DFT results

KFe₂As₂ (I4/mmm), double counting: fixed, bands: r2scan, kelvin: 600, wavelength: 5000 by r²SCAN+DMFT at 600 K with no U on the anions and a fixed double counting, paramagnetic, from the conductivity under 0.5 eV (remark: as a metal, which may be false) -> effective plasma frequency ωp from the DMFT optical spectral weight below 0.5 eV 2.40 eV
half-Heusler TiCoSb by DFT (r2SCAN) -> net spin moment 0.00 μ_B/atom
Sr₃Se₈ (P2₁/c) by r²SCAN+rVV10 -> bulk modulus B 35 GPa
Sn₁₆O₃₁ (Fmm2) by DFT (r2SCAN) -> D_calc 6.85 g/cm^3, ΔE vs. competing phases 37 meV/atom, E_coh per atom 4.80 eV per atom